First-principles data

formula  case  functional  result
clean β-Ga$_2$O$_3$ (010) surface after reconstruction  recoil ejection of O from the surface, O recoil of 9.368 eV, one trajectory, polar 50° from the outward normal, azimuth random among open directions, O outermost with 2 bonds to surface Ga atoms, 1.37 nm² cell, 0 K  r²SCAN molecular dynamics  m(O) within the atomic spheres at t = 7.97 fs 0.00 μB; m(O) within the atomic spheres at t = 17.2 fs 0.68 μB; m(O) within the atomic spheres at t = 27.83 fs 1.02 μB; m(O) within the atomic spheres at t = 43.35 fs 1.28 μB; m(O) within the atomic spheres at t = 66.94 fs 1.46 μB
(110)-oriented tungsten with 21.2 × 10¹⁴ oxygen atoms/cm² added to its bare surface  recoil ejection of O from the surface, outermost O atom with 1 O-W bond to the surface, 9.18 eV recoil along the outward surface normal, 0.85 nm² cell, 0 K, single trajectory  r²SCAN molecular dynamics  m(O) within the atomic spheres at t = 5.41 fs 0.00 μB; m(O) within the atomic spheres at t = 12.45 fs 0.94 μB; m(O) within the atomic spheres at t = 21.87 fs 1.19 μB; m(O) within the atomic spheres at t = 36.22 fs 1.34 μB; m(O) within the atomic spheres at t = 57.03 fs 1.43 μB